DFT results

Calculations on initially bare GaAs(110), after adsorbing 6.7 HBr per nm² (1.35 nm² cell) with r2SCAN+rVV10 (remark: a rebuilt layer, which a real surface needn't reach; from a provisional projection) yield a mean ICOHP per Br-Ga bond, added Br with 1 Ga neighbors of -6.11 eV and an ICOBI-derived mean bond order of Br–Ga bonds formed by added Br having 1 Ga in the first coordination shell of 0.91.